Computed values

Compound & Symmetry & Functional & Birefringence at 193 nm on HSE06's bands & Refractive index at 193 nm on HSE06's bands \\
\hline
B2 Cr1 O6 Y1 & R$\bar{3}$, #148 & HSE06 & 0.169 & 2.24 \\